## β-Si3N4 (P63/m), P on Si's site next to interstitial H, charge -1, spin 1/2, about C1 symmetry, nucleus: N with 3 Si at 1.72 to 1.74 Å, 3.0 Å from the atom with the most spin
r2SCAN on HSE06 geometries results
remark: this charge is never the stable one
quadrupole coupling eQVzz/h of ¹⁴N: -2.41 MHz
net spin on the atom (in its Voronoi cell): 0.046 electrons